Computed values

Task: estimate the LAK result for PdSi [Cmcm].
Answer: electronic DOS in a window of about ±0.2 eV centered on the Fermi energy 0.255 states/eV per atom and mean carrier speed at the Fermi energy 5.720 10⁵ m/s

Q: What does vdW-DF2 give for K₂NaCaF₆ [Fm-3m] (at 6 GPa)?
A: The electronic DOS in a window of about ±0.2 eV centered on the Fermi energy is 1.853 states/eV per atom.

Q: What does HISS give for Hf₂Mo₂CN₂ [Imm2]?
A: The electronic DOS in a window of about ±0.2 eV centered on the Fermi energy is 0.313 states/eV per atom.

Task: estimate the GGA-PBEsol result for AgSn₂ [Fm-3m] (+0.8% biaxial strain in the (111) plane) (remark: doubtful).
Answer: electronic DOS in a window of about ±0.2 eV centered on the Fermi energy 0.517 states/eV per atom and mean carrier speed at the Fermi energy 10.27 10⁵ m/s

Q: What does WC give for ScW2B4 [Immm]?
A: The electronic DOS in a window of about ±0.2 eV centered on the Fermi energy is 0.203 states/eV per atom.

Q: What does MS0 give for HfTe₂ [P6₃mc] (-2% biaxial strain in the (0001) plane)?
A: The electronic DOS in a window of about ±0.2 eV centered on the Fermi energy is 0.287 states/eV per atom.

Q: What does GGA-PBEsol give for Ba₂CuAu [P6₃/mmc] (+1.5% uniaxial strain along [1-100], other dimensions held)?
A: The electronic DOS in a window of about ±0.2 eV centered on the Fermi energy is 0.667 states/eV per atom, the strain energy E_s is 1.249 meV per atom and the uniaxial stress σ (positive in tension) is 0.718 GPa.

Task: estimate the SCAN+rVV10 result for 1T-TiTe₂ (+0.5% uniaxial strain along [1-100]).
Answer: electronic DOS in a window of about ±0.2 eV centered on the Fermi energy 0.433 states/eV per atom, mean carrier speed at the Fermi energy 4.058 10⁵ m/s, strain energy E_s 0.039 meV per atom and uniaxial stress σ (positive in tension) 0.244 GPa

Task: estimate the optB88-vdW result for Ga2AlAsSb2 [P3m1].
Answer: electronic DOS in a window of about ±0.2 eV centered on the Fermi energy 0.047 states/eV per atom

Task: estimate the TPSS result for CaYGe₂ [Amm2] (on the lattice of CaYSi2).
Answer: electronic DOS in a window of about ±0.2 eV centered on the Fermi energy 0.529 states/eV per atom and mean carrier speed at the Fermi energy 3.791 10⁵ m/s

Q: What does GGA-PBEsol give for WMoRu2 [Cmmm] (on the lattice of WMoPt2)?
A: The electronic DOS in a window of about ±0.2 eV centered on the Fermi energy is 1.196 states/eV per atom, the mean carrier speed at the Fermi energy is 4.452 10⁵ m/s, the direction-averaged Drude plasma frequency is 8.598 eV and the product of resistivity and electron mean free path, averaged over directions is 4.360 10⁻¹⁶ Ω m².

Task: estimate the vdW-DF2 result for NbWAl [Cmcm].
Answer: electronic DOS in a window of about ±0.2 eV centered on the Fermi energy 0.435 states/eV per atom

Q: What does r2SCAN-L give for Hf₂TiTe₆ [P-3m1] (-2% biaxial strain in the (0001) plane)?
A: The electronic DOS in a window of about ±0.2 eV centered on the Fermi energy is 0.328 states/eV per atom.

Task: estimate the r2SCAN+rVV10 result for V₂Ni [Fmmm].
Answer: electronic DOS in a window of about ±0.2 eV centered on the Fermi energy 0.959 states/eV per atom and mean carrier speed at the Fermi energy 3.451 10⁵ m/s

Task: estimate the r2SCAN+rVV10 result for TaCo₂P₂ [P-3m1] (on the lattice of ZrCo2P2).
Answer: electronic DOS in a window of about ±0.2 eV centered on the Fermi energy 0.544 states/eV per atom

Q: What does GGA-PBEsol give for MoAgNi₂ [I-4m2] (on the lattice of MoRuNi2)?
A: The electronic DOS in a window of about ±0.2 eV centered on the Fermi energy is 1.048 states/eV per atom, the mean carrier speed at the Fermi energy is 2.291 10⁵ m/s, the max. atomic spin moment m_s is 0.000 μ_B, the direction-averaged Drude plasma frequency is 3.642 eV, the in-plane Drude plasma frequency is 4.149 eV and the intraband plasma frequency ω_p (E ∥ c) is 2.318 eV.